## Co4Ge7Si (C2), +0.75% uniaxial strain along [100]
PET-OMat-S (machine-learned potential) results
strain energy per atom: 0.420 meV per atom
axial stress under uniaxial loading (tensile positive): 1.239 GPa

## Ga8P3NAs4 (R3m), +1.5% biaxial strain in the (0001) plane, other dimensions held
PBEsol results
strain energy per atom: 5.392 meV per atom
average in-plane stress (σ_xx + σ_yy)/2 (tensile > 0): 2.769 GPa